{"compound": "double perovskite NbCoSr2O6", "space_group": "Fm-3m", "system": "Cl atom occupying an O lattice site, substitution level 1/24", "method": "HSE06", "computed energy gap between occupied and unoccupied states [eV]": 0.419, "total magnetization of the cell [Bohr magnetons]": 15, "highest spin moment of any atom [Bohr magnetons]": 3.183}
{"compound": "Mg2PN3", "space_group": "Cmc21", "system": "Co substituting for P, 1 in 6", "method": "HSE06", "computed energy gap between occupied and unoccupied states [eV]": 2.289}
{"compound": "SnGe", "space_group": "P-6m2", "method": "rSCAN", "computed energy gap between occupied and unoccupied states [eV]": 0.000}
{"compound": "FeCuCl3Br", "space_group": "P1", "system": "neutral vacancy on the Br sublattice, 24 atoms per supercell", "method": "HSEsol", "computed energy gap between occupied and unoccupied states [eV]": 1.043, "total magnetization of the cell [Bohr magnetons]": 1, "highest spin moment of any atom [Bohr magnetons]": 3.950}